DFT results

| Formula | System | Functional | Remark | Mean ICOHP per I-Si bond, added I with 1 Si neighbors [eV] | ⟨ICOBI⟩(I–Si), added I, CN_Si = 1 |
|---|---|---|---|---|---|
| initially bare Si(111), with adatoms and rest atoms (2×2), after adsorbing 11.7 I per nm² | 1.53 nm² cell | r2SCAN+rVV10 | a rebuilt layer, which a real surface needn't reach; from a provisional projection | -5.11 | 0.91 |